Crystal  Symmetry  Method  Remark  Effective mass of electrons [m_e]
Bi4SSe3Te2  R3m, No. 160  LDA  -  0.14
SrGaPO  P3m1  PBEsol+D3(BJ)  -  0.30
NbGaF6  P312  WC  doubtful  5.00
Hf2SnSiO8  Cmm2, No. 35  r²SCAN  -  0.64